DFT results

Calculations on monoclinic ZnPd2Sr (space group C2/m) with HSE06 yield a density of states N(E) averaged over approximately EF ± 0.4 eV of 0.276 states/eV per atom. With PBEsol, we obtain for a (10-10)-oriented surface of rhombohedral Ga4CuNi2Y (space group R-3m) (4.7-Å-thick slab) (remark: doubtful: the cells may differ in a second way, such as a distortion that only some of them made, so their differences needn't come from the stated change) a work function of 3.8 eV. With PBEsol, we obtain for an arsenic atom occupying a sulfur lattice site in orthorhombic Mg3S2Se (space group Immm) (1 of 18 replaced) a total magnetization of the cell of 1 μB and a largest local magnetic moment (spin contribution) of 0.341 μB. With PBEsol, we obtain for Zr10Ga6N (space group P-31m) a ΔHf of -0.8 eV atom⁻¹. With r2SCAN, we obtain for a (100)-oriented surface of tetragonal Cu3NiCo3 (space group I4mm) (6.2-Å-thick slab) a magnetic moment of 0.9 μB per atom. With r2SCAN+rVV10, we obtain for a phosphorus atom occupying a silicon lattice site (site 7 of 7) in monoclinic GeSi13 (space group Cm) (1 of 65 replaced) an energy of substitution of 0.3 eV. Calculations on orthorhombic W2SiC (space group Pmm2) with PBEsol yield a bulk modulus K of 265 GPa. Calculations on cubic Ni3Ta (space group Pm-3n) with r2SCAN yield a density of states N(E) averaged over approximately EF ± 0.4 eV of 0.838 states/eV per atom. Calculations on the (11-20) surface of V2Ru (space group P-3m1) (10.3 Å film) with r2SCAN yield a work function of 4.5 eV. Calculations on a phosphorus atom occupying a sulfur lattice site (site 3 of 5) in monoclinic Cd3Mg3S5Te (space group Cm) (1 of 15 replaced) with HSE06 yield a computed highest occupied to lowest unoccupied eigenvalue gap of 0.000 eV. Calculations on a neutral Zr-on-Sn antisite in Zr6RhSn (space group Pm-3) (32-atom cell) with HSE06 yield a density of states N(E) averaged over approximately EF ± 0.4 eV of 0.939 states/eV per atom. Calculations on Zn substituting for Au in L12 AuCu3 (space group Pm-3m) (1 in 8) with r2SCAN+SOC yield a density of states N(E) averaged over approximately EF ± 0.4 eV of 0.295 states/eV per atom. With HSE06, we obtain for a (11-20) thin film of CuKTe (≈11-Å-thick layer with the outermost K substituted by Cs, indices in the ordered crystal's lattice basis) a VBM depth below vacuum of 3.9 eV. With HISS, we obtain for the (100) surface of Mg6CuZn (space group I4/mmm) (4.4 Å film) a computed band-gap energy of 0.0 eV. Calculations on orthorhombic Au6LuY (space group Pmm2) with HSE06 yield a cell volume per atom of 20 Å³ per atom. Calculations on monoclinic Ru2Cr (space group C2/m) with LDA yield a density of states N(E) averaged over approximately EF ± 0.2 eV of 1.022 states/eV per atom. Calculations on orthorhombic ZnAuCsTe2 (space group Cmme) with PET-OMat-S (machine-learned potential) yield a ΔHf of -0.6 eV atom⁻¹. With r2SCAN+SOC, we obtain for trigonal W4V2CN5 (space group P3m1) (remark: doubtful: it includes the strain energy of another functional's geometry) a ΔHf of -0.5 eV atom⁻¹. Calculations on a tin atom occupying a germanium lattice site in tetragonal ZrLaGe (space group I4/mmm) (1 of 10 replaced) with PBEsol yield a density of states N(E) averaged over approximately EF ± 0.4 eV of 1.200 states/eV per atom. With PBEsol, we obtain for a (10-10)-oriented surface of hexagonal InAu (space group P63/mmc) (14.9-Å-thick slab) a work function of 4.0 eV. Calculations on trigonal Nb6C5N (space group P-31m) with r2SCAN yield a unit-cell parameter a of 5.354 Å, a lattice parameter c of 5.370 Å, a crystal density of 7.865 g cm⁻³, an average distance from each atom to its closest neighbor of 2.227 Å and a min. internuclear distance of 2.221 Å. With MS-B86bl, we obtain for a neutral lanthanum antisite on the indium site in hexagonal In2Rh4LaCa (space group P-6m2) (periodic cell with 32 atoms) a density of states N(E) averaged over approximately EF ± 0.4 eV of 0.698 states/eV per atom. With rVV10, we obtain for a neutral O vacancy in Ge2OF4 (space group Cc) (28-atom cell) a computed largest eigenvalue gap in the neighborhood of the Fermi level of 3.087 eV and a computed highest occupied to lowest unoccupied eigenvalue gap of 3.087 eV. With r2SCAN, we obtain for monoclinic Ni2WTiHf2Si6 (space group Cm) a cell volume per atom of 15 Å³ per atom. Calculations on a neutral missing silicon atom in tetragonal Ge11Si (space group P-4m2) (Ge-rich limit, 48-atom supercell) with SOGGA (remark: doubtful: it includes the strain energy of another functional's geometry) yield an E_f of 2.5 eV. With PBEsol, we obtain for hexagonal Ga6YCa2 (space group P6/mmm) (remark: doubtful) a density of states N(E) averaged over approximately EF ± 0.2 eV of 0.433 states/eV per atom. Calculations on a copper atom occupying a cobalt lattice site (site 2 of 2) in tetragonal NiPd3Co2Fe6 (space group P4mm) (with 25% copper) with r2SCAN yield a density of states N(E) averaged over approximately EF ± 0.4 eV of 0.614 states/eV per atom, a spin polarization near EF of -56.67 %, a total magnetization of the cell of 44.23 μB and a largest local magnetic moment (spin contribution) of 3.134 μB. With HISS, we obtain for a titanium atom occupying an aluminum lattice site in orthorhombic AlGa3P3Sb (space group Amm2) (1 of 4 replaced) a computed highest occupied to lowest unoccupied eigenvalue gap of 1.326 eV, a total magnetization of the cell of 1 μB and a largest local magnetic moment (spin contribution) of 0.880 μB. With PET-OMat-S (machine-learned potential), we obtain for a (100)-oriented surface of tetragonal AgSrGe3 (space group I4mm) (6.8-Å-thick slab) a γ_surf of 0.5 J/m2. With HSEsol, we obtain for a neutral missing magnesium atom in trigonal CuAgIrY3Mg3 (space group P3) (periodic cell with 27 atoms) a density of states N(E) averaged over approximately EF ± 0.4 eV of 0.623 states/eV per atom. Calculations on a (010)-oriented surface of monoclinic SnPb4SSe4 (space group C2/m) (6.4-Å-thick slab) with HSE06 yield a work function of 3.8 eV. With PBEsol, we obtain for neutral interstitial oxygen in trigonal Ga6As5Sb (space group P3m1) (pure-element reservoirs, 36-atom supercell) an E_f of -1.2 eV.